{"compound": "amorphous InGaZnO4 of low density (5.24 g/cm³)", "system": "In atom (bonded to 5 O at 2.09 to 2.22 Å), defect-free, quenched sample 4", "method": "LAK on r2SCAN geometries", "remark": "such values missed their lab check, which had only other elements; a learned potential made the glass", "C_Q(¹¹⁵In) [MHz]": 220}